First-principles data

Compound; System; Theory; Remark; Initial-state Ga 1s binding-energy shift (relative to its element's mean in the defect-free film) [eV]
amorphous InGaZnO4 (cooled at 270 K/ps); "Ga atom (neighbours O at 1.82, 1.84, 1.87 and 1.94 Å; nearest metal Zn at 3.15 Å), defect-free, quenched sample 7"; DFT-r2SCAN; "not checked against measurements; a learned potential made the glass"; 0.02